First-principles data

| crystal | symmetry | functional | spectral position of the reflectivity minimum [nm] | reflectance R(λ_dip) [%] |
|---|---|---|---|---|
| CaCu6Sb2 | P4/mmm | r2SCAN meta-GGA | 460 | 41 |
| Ge3Ir4La2Nb | P-4m2 | r2SCAN meta-GGA | 660 | 42 |
| ZrPdAgIn | F-43m | r2SCAN meta-GGA | 440 | 36 |
| BaIn2Mg2 | P4/nmm | r2SCAN meta-GGA | 740 | 46 |
| AgGe2Sr | Pnma | r2SCAN meta-GGA | 570 | 40 |
| PSeYZr | R3m | r2SCAN meta-GGA | 440 | 26 |
| Ba2CaIn3Sn4 | P-4m2 | r2SCAN meta-GGA | 480 | 51 |
| CaAg3O4 | Pm-3n | r2SCAN meta-GGA | 680 | 2 |
| ordered BaAg2Sb0.5As1.5 | P-4m2 | r2SCAN meta-GGA | 660 | 24 |
| Ag2Mg8Rh | C2/m | r2SCAN meta-GGA | 650 | 64 |
| Al4LaPd2Ru | R-3m | r2SCAN meta-GGA | 670 | 48 |
| AuCNb2 | R3m | r2SCAN meta-GGA | 440 | 46 |
| Ag8Sc2Zn | C2/m | r2SCAN meta-GGA | 460 | 47 |
| Ag3Ga5Sr2 | P-4m2 | r2SCAN meta-GGA | 480 | 56 |
| La2PSr | R-3m | r2SCAN+rVV10 | 440 | 20 |
| LaPt2SrZn2 | P-3m1 | r2SCAN meta-GGA | 480 | 42 |
| RuV3 | Cmcm | r2SCAN meta-GGA | 480 | 57 |
| RuY2Zn | Fm-3m | r2SCAN meta-GGA | 410 | 40 |
| Cd2LiPd | Fm-3m | r2SCAN meta-GGA | 420 | 40 |
| N2PS2Y6 | C2/m | r2SCAN meta-GGA | 480 | 21 |
| Ru4Sc5Sn | P4/mmm | r2SCAN meta-GGA | 470 | 42 |
| PtSi2 | Cmce | r2SCAN meta-GGA | 480 | 42 |
| Ca2RuGe2 | C2/m | r2SCAN meta-GGA | 540 | 42 |
| AlNbTi | P6_3/mmc | r2SCAN meta-GGA | 390 | 50 |